Simulation summary

Formula; Case; Theory; Remark; Electron energy at the peak of the ionisation cross section [eV]
gaseous AlMe(CF3); name: methyl(trifluoromethyl)aluminium; binary-encounter-Bethe (BEB) theory on G0W0 levels//ωB97X-D3(BJ); not checked against measurements; 87
gaseous H3PO4; name: phosphoric acid; binary-encounter-Bethe (BEB) theory on G0W0 levels//ωB97X-D3(BJ); not checked against measurements; 94
gaseous AsH2(tBu); name: (tert-butyl)arsine; binary-encounter-Bethe (BEB) theory on G0W0 levels//ωB97X-D3(BJ); not checked against measurements; 68
gaseous Bi(OMe)3; name: trimethoxobismuth; binary-encounter-Bethe (BEB) theory on G0W0 levels//ωB97X-D3(BJ); not checked against measurements; 78
gaseous SiHFI; name: fluoroiodosilyl radical; binary-encounter-Bethe (BEB) theory on G0W0 levels//ωB97X-D3(BJ); not checked against measurements; 64
gaseous AlH2(OMe); name: dihydrido(methoxo)aluminium; binary-encounter-Bethe (BEB) theory on G0W0 levels//ωB97X-D3(BJ); not checked against measurements; 72
gaseous Si(OMe)2; name: dimethoxosilicon; binary-encounter-Bethe (BEB) theory on G0W0 levels//ωB97X-D3(BJ); not checked against measurements; 78
gaseous MgCl; name: magnesium monochloride; binary-encounter-Bethe (BEB) theory on G0W0 levels//ωB97X-D3(BJ); not checked against measurements; 52
gaseous SnMe(NMe2)2; name: bis(dimethylamido)(methyl)tin; binary-encounter-Bethe (BEB) theory on G0W0 levels//ωB97X-D3(BJ); not checked against measurements; 68
gaseous C4H2; name: butadiyne; binary-encounter-Bethe (BEB) theory on G0W0 levels//ωB97X-D3(BJ); not checked against measurements; 72
gaseous Si(iBu)F3; name: trifluoro(isobutyl)silane; binary-encounter-Bethe (BEB) theory on G0W0 levels//ωB97X-D3(BJ); not checked against measurements; 88
gaseous AlMe2Cl; name: chlorodimethylaluminium (DMAC); binary-encounter-Bethe (BEB) theory on G0W0 levels//ωB97X-D3(BJ); not checked against measurements; 66